First-principles data

When La on Al's site next to Mg on Al's site in alpha-Al2O3 in R-3c is calculated with HSE06, the net spin moment (charge 0) is 1 μB and the net spin moment (charge -1) is 0 μB.
When oxygen-site carbon in Rh2O3(II)-type Ga2O3 (site 8d at 0.15 0.39 0.4) is calculated with HSE06 (remark: further charges may be stable), the transition level above valence band (+4/0) is 2.97 eV, the transition level below conduction band (+4/0) is 1.33 eV, the transition level above valence band (0/-1) is 3.11 eV, the transition level below conduction band (0/-1) is 1.19 eV, the transition level above valence band (-1/-2) is 3.66 eV and the transition level below conduction band (-1/-2) is 0.64 eV.
When RaGa2I6 in R3, no. 146 is calculated with HSE06, the calculated layer band gap is 3.69 eV.
When the neutral antimony vacancy in ordered AlSb0.25As0.75 in P-43m, no. 215 (Sb-rich) is calculated with r²SCAN+rVV10, the defect formation energy is 3.83 eV.
When interstitial zirconium diffusion in 3C-SiC (charge state +4) is calculated with RPA+ on r²SCAN's orbitals (remark: In r2SCAN a form with the displaced host atom further from the guest, or the host further rearranged, lies up to 0.5 eV below the lowest compact form; this method missed its lab check), the migration barrier (in all three dimensions) is 2.62 eV.
We ran r2SCAN on smithsonite (ZnCO3) in R-3c and found that its energy above hull is 0.0 meV/atom, its cohesive energy is 5.10 eV/atom and its density is 4.46 g/cm³. Experimentally, it has a density of 4.4 g/cm³ (hexagonal, 293 K).
When a complex of hafnium-site magnesium and hafnium-site tantalum in polar orthorhombic HfO2 in Pca21, no. 29 is calculated with r2SCAN, the metastable transition level above valence band (0/-1) is 0.28 eV, the metastable transition level above valence band (-2/-3) is 4.74 eV and the metastable transition level above valence band (-3/-4) is 4.72 eV.
We ran r2SCAN on the (10-1) surface of Sc6C2NS3 in C2/m (ending in 3 Sc over C2NS3) and found that its surface energy is 0.96 J/m².
When Eu on Hg's site in MgHgSn2P4 in I-4 is calculated with r²SCAN+rVV10 with HSE06 band edges, the zero phonon line (electron capture at charge +1) is 0.94 eV, the relaxation energy (electron capture at charge +1) is 0.06 eV, the emission peak if radiative (electron capture at charge +1) is 0.88 eV and the emission width at 300 K (electron capture at charge +1) is 0.13 eV.
When a complex of oxygen-site carbon and an interstitial sodium atom in alpha-quartz SiO2 is calculated with HSE06 (remark: C_O–Na_i(+1) is lower with its parts further apart), the binding energy (positive if they attract) (C_O(0) + Na_i(+1) → C_O–Na_i(+1)) is -0.06 eV.
When the (100) surface of Ca4BiPO in I4mm (ending in Ca4BiPO over Ca4BiPO, from the bulk band edges) is calculated with HSE06, the electron affinity is 2.10 eV.
When the (112) face of CaLaBi6 in P4/mmm, no. 123 (CaLaBi6 termination above CaLaBi6) is calculated with r²SCAN+rVV10, the outer atoms move out from slab middle (Bi) is 0.01 Å, the outer atoms move out from slab middle (Ca) is -0.13 Å and the outer atoms move out from slab middle (La) is -0.32 Å.
We ran r²SCAN+rVV10 on AgSbCl6 in C2/m and found that its volume is 25.6 Å³ per atom.
When phosphorus-site carbon in K4BeP2 in R-3m, no. 166 is calculated with HSE06, the transition level above valence band (+1/0) is 0.64 eV, the transition level below conduction band (+1/0) is 1.24 eV, the transition level above valence band (0/-1) is 1.74 eV and the transition level below conduction band (0/-1) is 0.15 eV.
When the (10-10) surface of wurtzite BeO in P63mc (ending in BeO over BeO, from the bulk band edges) is calculated with HSE06, the ionization potential is 8.36 eV.
We ran r2SCAN on the (10-14) face of VB3 in R-3m, no. 166 (B termination above V, B and B) and found that its tensile surface stress averaged over directions is 2.0 N/m.
When the (110) face of Ag2MgInF7 in Imma, no. 74 (a half-occupied layer of F termination above F and 2 F, from the bulk band edges) is calculated with HSE06, the electron affinity is 4.55 eV.
We ran r²SCAN+rVV10 on AuNb2S6 in C2/m, no. 12 and found that its exfoliation energy is 22.5 meV/Å², its exfoliation energy is 76 meV/atom, its layer states at Fermi level is 0.21 per eV per atom, its layer work function is 5.36 eV and its layer thickness between outermost nuclei is 3.70 Å.
When the (103) surface of Au2Be in I4/mmm (ending in Au over Be) is calculated with r2SCAN, the outer atoms move out from slab middle (Au) is -0.01 Å.
We ran r²SCAN with HSE06 band edges on oxygen-site chlorine in ordered Mg0.5Zn0.5O in P3m1, no. 156 (site 1a at 0 0 0.61, in the growth that favours it most) and found that its formation energy with Fermi level at valence band top (charge +1) is -1.86 eV and its formation energy with Fermi level at valence band top (charge 0) is 1.60 eV.
We ran r²SCAN+rVV10 on the (111) face of Ba3AlO in Pm-3m, no. 221 (a half-occupied layer of O termination above Ba3Al) and found that its outer atoms move out from slab middle (O) is -0.59 Å.
We ran r2SCAN on the (110) face of TbCr4Al8 in I4/mmm, no. 139 (a half-occupied layer of Cr termination above 2 Al) and found that its tensile surface stress averaged over directions is 1.3 N/m.
We ran r²SCAN+rVV10 on Ca2AgSi in R3m, no. 160 and found that its layer thickness between outermost nuclei is 3.54 Å, its layer strain when freed is 1.2 %, its layer spacing in the crystal is 7.19 Å and its shortest contact between layers is 4.29 Å.
When the (101) face of EuPdGa3 in Cmcm, no. 63 (Ga termination above EuPdGa) is calculated with r2SCAN, the outer atoms move out from slab middle (Ga) is 0.01 Å.